| formula | space group | system | method | result |
|---|---|---|---|---|
| Cs2LiRhF6 | P-3m1 | uniaxially strained by +2% along [11-20] | EV93 | calculated smallest direct gap 2.513 eV |
| LiTaSe3 | R3c | - | GW (G0W0@r2SCAN) | calculated smallest direct gap 1.274 eV |
| Mg6NAsBi2 | Fm-3m | - | r²SCAN | calculated smallest direct gap 0.705 eV |
| SrZrO3 | R3c | lattice parameters set to SrTiO3 values | HSE | calculated smallest direct gap 5.963 eV |
| BeZn5S5Se | P3m1 | - | HSE | calculated smallest direct gap 2.995 eV; hole conductivity effective mass (directional harmonic mean) 0.451 mₑ |
| MgHg2Zn3Te6 | Pmm2 | 2 GPa | HSE | calculated smallest direct gap 1.474 eV; hole conductivity effective mass (directional harmonic mean) 0.235 mₑ |
| ordered MgTe0.375Se0.625 | Cm | - | SOGGA | calculated smallest direct gap 1.646 eV |
| Ca3HfTiO7 | I4mm | - | AK13 | calculated smallest direct gap 2.526 eV |